crystal	symmetry	case	functional	remark	result	measured
PdNiSi2	P21/m	-	DFT-PBE	-	density 6.710 g cm⁻³; average nearest-neighbour interatomic distance 2.351 Å; unit-cell parameter a 5.419 Å; lattice parameter b 3.409 Å; lattice parameter c 5.928 Å; angle β between the conventional lattice vectors a and c 90.45 °	-
GaAl$_2$In$_2$P$_5$	C2, #5	-	DFT-PBEsol	-	density 3.813 g cm⁻³; average nearest-neighbour interatomic distance 2.397 Å; unit-cell parameter a 12.52 Å; lattice parameter b 5.621 Å; lattice parameter c 8.855 Å; angle β between the conventional lattice vectors a and c 134.7 °	-
Re$_2$AuLiO$_8$	I$\bar{4}$, #82	-	DFT-PBEsol	-	density 7.412 g cm⁻³; average nearest-neighbour interatomic distance 1.842 Å; unit-cell parameter a 5.403 Å; lattice parameter c 10.81 Å; mean Li-site bond distance (CN = 8) 2.486 Å	-
fcc Co	-	-	DFT (LDA)	doubtful	density 9.767 g cm⁻³	density = 8.8 g/cm³ (fcc, 298 K)
B2 ScCd	Pm-3m	-	DFT-PBE	-	density 5.916 g cm⁻³; average nearest-neighbour interatomic distance 3.061 Å; unit-cell parameter a 3.535 Å; mean Cd-site bond distance (CN = 8) 3.061 Å	a = 3.513 Å (CsCl type, 298 K)
MgHg$_2$SeTe$_2$	Imm2, #44	-	DFT-PBEsol	-	density 6.600 g cm⁻³; average nearest-neighbour interatomic distance 2.713 Å; unit-cell parameter a 4.516 Å; lattice parameter b 4.521 Å; lattice parameter c 18.72 Å; mean Mg-site bond distance (CN = 4) 2.688 Å	-
BiInO$_2$	P6$_3$/mmc, #194	-	DFT-PBE	-	density 7.476 g cm⁻³; average nearest-neighbour interatomic distance 2.325 Å; unit-cell parameter a 3.594 Å; lattice parameter c 14.13 Å; mean In-site bond distance (CN = 2) 2.294 Å	-
VNbN2	P63/mmc	-	DFT-PBE	-	density 7.301 g cm⁻³; average nearest-neighbour interatomic distance 2.118 Å; unit-cell parameter a 2.842 Å; lattice parameter c 11.17 Å; mean Nb-site bond distance (CN = 6) 2.236 Å	-
Pb2Hg3Zn3S8	P3m1	-	DFT-PBE	-	density 5.838 g cm⁻³; average nearest-neighbour interatomic distance 2.500 Å; unit-cell parameter a 4.083 Å; lattice parameter c 28.94 Å; mean Pb-site bond distance (CN = 4) 2.848 Å	-
ordered CdSe$_{0.5}$Te$_{0.5}$	R$\bar{3}$m, #166	-	DFT-PBEsol	-	density 7.279 g cm⁻³; average nearest-neighbour interatomic distance 2.875 Å; unit-cell parameter a 4.085 Å; lattice parameter c 20.43 Å; mean Cd-site bond distance (CN = 6) 2.910 Å	-
Sr4As3	I-43d	-	DFT-PBE	-	density 4.431 g cm⁻³; average nearest-neighbour interatomic distance 3.150 Å; unit-cell parameter a 9.518 Å; mean As-site bond distance (CN = 8) 3.300 Å	-
SnSi3	Fmm2	-	DFT-PBE	-	density 3.339 g cm⁻³; average nearest-neighbour interatomic distance 2.435 Å; unit-cell parameter a 4.052 Å; lattice parameter b 9.712 Å; lattice parameter c 10.26 Å; mean Sn-site bond distance (CN = 4) 2.610 Å	-
LiAgCl2	P3m1	-	DFT-PBE	-	density 3.175 g cm⁻³; average nearest-neighbour interatomic distance 2.442 Å; unit-cell parameter a 4.076 Å; lattice parameter c 6.750 Å; mean Ag-site bond distance (CN = 4) 2.598 Å	-
ordered V$_3$Ge$_{0.5}$Si$_{0.5}$	Pm$\bar{3}$, #200	-1% uniaxial strain parallel to [001]	DFT-PBE	-	density 6.387 g cm⁻³; average nearest-neighbour interatomic distance 2.385 Å; shortest V–neighbor distance in the first coordination shell 2.282 Å; longest V bond length in the first coordination shell 2.907 Å; average transverse strain 0.341 %	-
Fe2PdNi9	Cmmm	-	DFT-PBEsol	-	density 9.461 g cm⁻³; average nearest-neighbour interatomic distance 2.448 Å; unit-cell parameter a 4.997 Å; lattice parameter b 14.99 Å; lattice parameter c 3.497 Å; mean Pd-site bond distance (CN = 12) 2.531 Å	-
Mo$_2$WNbS$_8$	P$\bar{6}$m2, #187	-	PBE+D3(BJ)	-	density 5.706 g cm⁻³; average nearest-neighbour interatomic distance 2.417 Å; unit-cell parameter a 3.186 Å; lattice parameter c 24.00 Å; mean Nb-site bond distance (CN = 6) 2.441 Å	-
Hg$_6$SeTe$_5$	P$\bar{3}$m1, #164	-	DFT-PBEsol	-	density 10.07 g cm⁻³; average nearest-neighbour interatomic distance 2.960 Å; unit-cell parameter a 4.210 Å; lattice parameter c 20.63 Å; mean Hg-site bond distance (CN = 6) 2.978 Å	-
AlGaAu	F$\bar{4}$3m, #216	-	DFT-PBEsol	-	density 8.889 g cm⁻³; average nearest-neighbour interatomic distance 2.612 Å; unit-cell parameter a 6.032 Å; mean Au-site bond distance (CN = 8) 2.612 Å	-
BiLiO$_2$	P$\bar{6}$m2, #187	-	PBE+D3(BJ)	-	density 6.619 g cm⁻³; average nearest-neighbour interatomic distance 2.279 Å; unit-cell parameter a 3.970 Å; mean Bi-site bond distance (CN = 4) 2.285 Å	-
Mo$_2$Ta$_2$GeSi$_7$	Imm2, #44	-	DFT (r2SCAN)	-	density 8.044 g cm⁻³; average nearest-neighbour interatomic distance 2.647 Å; unit-cell parameter a 4.604 Å; lattice parameter b 4.605 Å; lattice parameter c 16.03 Å; mean Mo-site bond distance (CN = 10) 2.663 Å	-
ordered Sc$_{0.75}$Ga$_{0.25}$N	P6$_3$mc, #186	-	DFT-PBE	-	density 4.140 g cm⁻³; average nearest-neighbour interatomic distance 2.050 Å; unit-cell parameter a 7.306 Å; lattice parameter c 4.522 Å; mean Sc-site bond distance (CN = 4) 2.162 Å	-
TiZrSr$_2$O$_6$	I4/m, #87	-	DFT-PBEsol	-	density 5.357 g cm⁻³; average nearest-neighbour interatomic distance 2.097 Å; unit-cell parameter a 5.611 Å; lattice parameter c 8.078 Å; mean Zr-site bond distance (CN = 6) 2.077 Å	-
Zn3Se2Te	P-3m1	-	DFT-PBEsol	-	density 6.748 g cm⁻³; average nearest-neighbour interatomic distance 2.665 Å; unit-cell parameter a 3.787 Å; lattice parameter c 9.545 Å; mean Zn-site bond distance (CN = 6) 2.706 Å	-
CoRuNb$_2$	P4/mmm, #123	-	DFT-PBEsol	not the ground state	density 9.720 g cm⁻³; average nearest-neighbour interatomic distance 2.663 Å; unit-cell parameter a 3.011 Å; mean Nb-site bond distance (CN = 14) 2.858 Å	-